Calculations on a (100) thin film of TaZrN (~8 Å thick, outermost Zr replaced by Al) with DFT (PBEsol) yield a mean distance to the nearest neighbour of 2.089 Å, a height between the outermost atoms of 5.887 Å and a distance from a replaced site to the nearest atom of the rest of the film of 1.950 Å. Calculations on the (11-20) surface of InAuCuSb (space group P3m1) (6.5-Å-thick slab) with DFT (PBE) yield a mean distance to the nearest neighbour of 2.658 Å, a distance between the film's outermost nuclei of 4.500 Å and a shortest distance between two atoms of 2.589 Å. With DFT (PBEsol), we obtain for the (010) surface of SrGa2Al2 (space group C2/m) (6.6-Å-thick slab) a mean distance to the nearest neighbour of 2.770 Å, a distance between the film's outermost nuclei of 4.758 Å and a shortest distance between two atoms of 2.603 Å. With r2SCAN meta-GGA, we obtain for the (100) surface of Ru3Ga (space group I4/mmm) (3.7-Å-thick slab) a mean distance to the nearest neighbour of 2.492 Å, a distance between the film's outermost nuclei of 3.036 Å and a shortest distance between two atoms of 2.490 Å. With DFT (PBEsol), we obtain for the (11-20) surface of ordered In0.5Ga0.5N (space group P3m1) (8.4-Å-thick slab) a mean distance to the nearest neighbour of 1.957 Å, a distance between the film's outermost nuclei of 7.047 Å and a shortest distance between two atoms of 1.849 Å. Calculations on a sheet of MoSTe (space group Cm) (2 layers) with rVV10 yield a mean distance to the nearest neighbour of 2.536 Å, a height between the outermost atoms of 10.75 Å and a mean spacing of the layers of 6.884 Å. Calculations on the (110) surface of Ti2Ag (space group I4/mmm) (12.1-Å-thick slab) with DFT-LDA yield a mean distance to the nearest neighbour of 2.731 Å, a distance between the film's outermost nuclei of 9.916 Å and a shortest distance between two atoms of 2.675 Å. With DFT (PBE), we obtain for the (110) surface of B2 CoFe (space group Pm-3m) (6.0 Å film) a mean distance to the nearest neighbour of 2.427 Å, a distance between the film's outermost nuclei of 4.042 Å and a shortest distance between two atoms of 2.388 Å. Calculations on the (001) surface of Ni3Sn2 (space group Pnma) (4.1 Å film) with DFT (PBE) yield a mean distance to the nearest neighbour of 2.500 Å, a distance between the film's outermost nuclei of 3.090 Å and a shortest distance between two atoms of 2.421 Å. With DFT (PBE), we obtain for the (110) surface of PbSnO2 (space group Imma) (7.9-Å-thick slab) a mean distance to the nearest neighbour of 2.190 Å, a distance between the film's outermost nuclei of 5.927 Å and a shortest distance between two atoms of 2.145 Å. Calculations on the (110) surface of MoGeSi (space group I4mm) (11.5-Å-thick slab) with DFT (PBEsol) yield a mean distance to the nearest neighbour of 2.566 Å, a distance between the film's outermost nuclei of 9.388 Å and a shortest distance between two atoms of 2.496 Å. With r2SCAN+rVV10, we obtain for a 2D sheet of α-SnSe (space group Pnma) (number of layers: 3) a mean distance to the nearest neighbour of 2.735 Å, a height between the outermost atoms of 14.52 Å and a mean spacing of the layers of 5.776 Å.